compound  symmetry  case  method  remark  defect formation enthalpy ΔHf [eV]
Ba2Au3Zn4Sn  C222  neutral Zn-on-Au antisite (4-fold site), 30-atom cell, from the pure elements  SevenNet-l3i5 (machine-learned potential)  -  0.4
C₃Hf₄N₃Zr₂  No. 25  neutral vacancy on the nitrogen sublattice (site 2 of 3), 24-atom cell, μi = μi(pure element)  r²SCAN  doubtful  3.6
Pt₈Sr₃Zn  No. 8  neutral vacancy on the strontium sublattice (next to 12 Pt and 4 Sr), 36-atom cell, μi = μi(pure element)  PET-OMat-S (machine-learned potential)  -  2.6
Al₂NiO₄  No. 74  neutral aluminum antisite on the nickel site, 28-atom cell, μi = μi(pure element)  r²SCAN  -  -2.7
Al₄Cu₃La₂Zn  No. 115  neutral vacancy on the aluminum sublattice (site 2 of 3), 30-atom cell, μi = μi(pure element)  r²SCAN  -  2.3
Pd6Sb2P  P31m  neutral Pd vacancy (12-fold site), 27-atom cell, from the pure elements  r²SCAN  -  0.7
BiLa₁₄Mg  No. 123  neutral bismuth antisite on the lanthanum site (site 4 of 5), 32-atom cell, μi = μi(pure element)  MACE-MPA-0 (machine-learned potential)  -  -1.7
InGa6AlN8  P3m1  neutral Ga vacancy (site 2 of 6), 48-atom cell, from the pure elements  r²SCAN  -  7.2